When rhombohedral Sr2Mg15Al2 (R-3m, #166) is calculated with r²SCAN (remark: metallic, and in good metals electrons carry most of the heat), the ratio of bulk modulus to shear modulus is 1.23, the compressional wave velocity is 6.01 km/s, the speed of sound (transverse waves) is 3.76 km/s, the mean acoustic wave velocity is 4.14 km/s, the TD is 423 K and the theoretical minimum κL is 0.89 W m⁻¹ K⁻¹.
When tetragonal Fe4Pt5Al (P4/mmm, #123) is calculated with r²SCAN (remark: metallic, and in good metals electrons carry most of the heat), the ratio of bulk modulus to shear modulus is 2.32, the compressional wave velocity is 4.81 km/s, the speed of sound (transverse waves) is 2.52 km/s, the mean acoustic wave velocity is 2.81 km/s, the TD is 348 K and the theoretical minimum κL is 0.94 W m⁻¹ K⁻¹.
When tetragonal SrCaCr2O8 (I-4m2, #119) is calculated with r²SCAN, the ratio of bulk modulus to shear modulus is 2.89, the compressional wave velocity is 5.55 km/s, the speed of sound (transverse waves) is 2.70 km/s, the mean acoustic wave velocity is 3.03 km/s, the TD is 370 K and the theoretical minimum κL is 1.0 W m⁻¹ K⁻¹.
When orthorhombic GdAsTe (Pnma, #62) is calculated with r²SCAN+rVV10, the ratio of bulk modulus to shear modulus is 1.48, the compressional wave velocity is 4.13 km/s, the speed of sound (transverse waves) is 2.46 km/s, the mean acoustic wave velocity is 2.72 km/s, the TD is 275 K and the theoretical minimum κL is 0.58 W m⁻¹ K⁻¹.
When orthorhombic BaMg7Zn5 (Imm2, #44) is calculated with r²SCAN (remark: metallic, and in good metals electrons carry most of the heat), the ratio of bulk modulus to shear modulus is 1.42, the compressional wave velocity is 4.78 km/s, the speed of sound (transverse waves) is 2.88 km/s, the mean acoustic wave velocity is 3.19 km/s, the TD is 347 K and the theoretical minimum κL is 0.78 W m⁻¹ K⁻¹.
When rhombohedral Ba3Rh7Zn2 (R-3m, #166) is calculated with r²SCAN (remark: metallic, and in good metals electrons carry most of the heat), the ratio of bulk modulus to shear modulus is 3.08, the compressional wave velocity is 4.17 km/s, the speed of sound (transverse waves) is 1.99 km/s, the mean acoustic wave velocity is 2.23 km/s, the TD is 249 K and the theoretical minimum κL is 0.64 W m⁻¹ K⁻¹.
When CuPtS2 (Pmna) is calculated with r²SCAN (remark: metallic, and in good metals electrons carry most of the heat), the ratio of bulk modulus to shear modulus is 4.57, the compressional wave velocity is 4.32 km/s, the speed of sound (transverse waves) is 1.78 km/s, the mean acoustic wave velocity is 2.01 km/s, the TD is 227 K and the theoretical minimum κL is 0.63 W m⁻¹ K⁻¹.
We ran r²SCAN+rVV10 on tetragonal SbF5 (I4/m, #87) and found that its ratio of bulk modulus to shear modulus is 1.29, its compressional wave velocity is 3.76 km/s, its speed of sound (transverse waves) is 2.32 km/s, its mean acoustic wave velocity is 2.56 km/s, its TD is 323 K and its theoretical minimum κL is 0.84 W m⁻¹ K⁻¹.
When rhombohedral ZnScGaO4 (R3m, #160) is calculated with r²SCAN, the ratio of bulk modulus to shear modulus is 2.69, the compressional wave velocity is 7.35 km/s, the speed of sound (transverse waves) is 3.66 km/s, the mean acoustic wave velocity is 4.11 km/s, the TD is 546 K and the theoretical minimum κL is 1.6 W m⁻¹ K⁻¹.
We ran r²SCAN+U on rhombohedral In2CrVO6 (R3, #146) and found that its ratio of bulk modulus to shear modulus is 2.96, its compressional wave velocity is 6.66 km/s, its speed of sound (transverse waves) is 3.21 km/s, its mean acoustic wave velocity is 3.61 km/s, its TD is 481 K and its theoretical minimum κL is 1.5 W m⁻¹ K⁻¹.
When orthorhombic Mg2MnRhAs2 (Ibam, #72) is calculated with r²SCAN (remark: metallic, and in good metals electrons carry most of the heat), the ratio of bulk modulus to shear modulus is 2.16, the compressional wave velocity is 5.01 km/s, the speed of sound (transverse waves) is 2.68 km/s, the mean acoustic wave velocity is 2.99 km/s, the TD is 346 K and the theoretical minimum κL is 0.87 W m⁻¹ K⁻¹.
When hexagonal Ti4GaC2Bi (P-6m2, #187) is calculated with r²SCAN (remark: metallic, and in good metals electrons carry most of the heat), the ratio of bulk modulus to shear modulus is 1.55, the compressional wave velocity is 6.01 km/s, the speed of sound (transverse waves) is 3.54 km/s, the mean acoustic wave velocity is 3.92 km/s, the TD is 476 K and the theoretical minimum κL is 1.2 W m⁻¹ K⁻¹.
We ran r²SCAN on Li3Pr2(BO3)3 (P21/c) and found that its ratio of bulk modulus to shear modulus is 2.47, its compressional wave velocity is 6.10 km/s, its speed of sound (transverse waves) is 3.13 km/s, its mean acoustic wave velocity is 3.50 km/s, its TD is 477 K and its theoretical minimum κL is 1.4 W m⁻¹ K⁻¹.
We ran r²SCAN on orthorhombic Sr2ZnInO5 (Cmc21, #36) and found that its ratio of bulk modulus to shear modulus is 2.11, its compressional wave velocity is 5.68 km/s, its speed of sound (transverse waves) is 3.06 km/s, its mean acoustic wave velocity is 3.42 km/s, its TD is 426 K and its theoretical minimum κL is 1.2 W m⁻¹ K⁻¹.
We ran r²SCAN on La4In3Ge (Pmm2) (remark: metallic, and in good metals electrons carry most of the heat) and found that its ratio of bulk modulus to shear modulus is 1.86, its compressional wave velocity is 3.76 km/s, its speed of sound (transverse waves) is 2.10 km/s, its mean acoustic wave velocity is 2.34 km/s, its TD is 220 K and its theoretical minimum κL is 0.44 W m⁻¹ K⁻¹.
When orthorhombic La2InGa3 (Fmmm, #69) is calculated with r²SCAN (remark: metallic, and in good metals electrons carry most of the heat), the ratio of bulk modulus to shear modulus is 1.35, the compressional wave velocity is 4.54 km/s, the speed of sound (transverse waves) is 2.77 km/s, the mean acoustic wave velocity is 3.06 km/s, the TD is 310 K and the theoretical minimum κL is 0.65 W m⁻¹ K⁻¹.